Calculated properties

According to r2SCAN molecular dynamics, the recoil ejection of Hf from the surface of amorphous HfO$_2$ with 2 Br substituted for each O at 2.5 per nm², from the bare surface (kick along the outward normal to the Hf atom, which has 3 Hf-O and 4 Hf-Br bonds to the surface and lies 1.62 Å below the highest atom, 1.19 nm² cell at 0 K, one trajectory after a recoil of 12.24 eV, the departing fragment being the kicked atoms with any ligands that hung on them, less any that have broken away) (remark: may be off, as the trajectory didn't conserve energy well; a learned potential made the glass) has a kinetic energy of the departing fragment along the normal (at 335.92 fs) of 0.17 eV, a kinetic energy of the departing fragment along the normal (at 434.92 fs) of 0.27 eV, a kinetic energy of the departing fragment along the normal (at 710.91 fs) of 0.29 eV and a kinetic energy of the departing fragment along the normal (at 848.9 fs) of 0.16 eV.

According to r2SCAN molecular dynamics, the recoil ejection of AlF2 from the surface of rearranged form of amorphous Al2O3 with OH, then modified (added HF: 5.4 per nm²) (kick along the outward normal to the group AlF2 as a whole, which has 2 Al-O and 1 Al-F bonds to the surface and whose Al lies 1.29 Å below the highest atom, 1.11 nm² cell at 0 K, one trajectory after a recoil of 10.2 eV, the departing fragment being the kicked atoms with any ligands that hung on them, less any that have broken away) (remark: may be off, as the trajectory didn't conserve energy well; a learned potential made the glass) has a kinetic energy of the departing fragment along the normal (at 10.3 fs) of 8.84 eV, a kinetic energy of the departing fragment along the normal (at 20.8 fs) of 6.68 eV, a kinetic energy of the departing fragment along the normal (at 32.8 fs) of 4.47 eV, a kinetic energy of the departing fragment along the normal (at 47.8 fs) of 2.69 eV, a kinetic energy of the departing fragment along the normal (at 65.8 fs) of 2.04 eV and a kinetic energy of the departing fragment along the normal (at 98.17 fs) of 0.29 eV.

At the r2SCAN molecular dynamics level, the recoil ejection of Si(OH)2 from the surface of α-SiO$_2$(0001) (quartz) with 9.7 geminal Si–OH per nm² (Si(OH)$_2$ launched outward along the surface normal with 17.04 eV, all its atoms at one velocity, 2 Si-O surface bonds, Si 1.00 Å below the highest atom, 1.44 nm² cell at 0 K, single run, the outgoing fragment being the kicked atoms with any ligands still hanging on, minus any that broke away) (remark: may be off, as the trajectory didn't conserve energy well) shows a kinetic energy of the departing fragment along the normal (at 7.45 fs) of 14.31 eV, a kinetic energy of the departing fragment along the normal (at 16.48 fs) of 9.35 eV, a kinetic energy of the departing fragment along the normal (at 26.6 fs) of 5.03 eV, a kinetic energy of the departing fragment along the normal (at 42.45 fs) of 1.42 eV, a kinetic energy of the departing fragment along the normal (at 72.28 fs) of 0.44 eV and a kinetic energy of the departing fragment along the normal (at 119.58 fs) of 0.18 eV.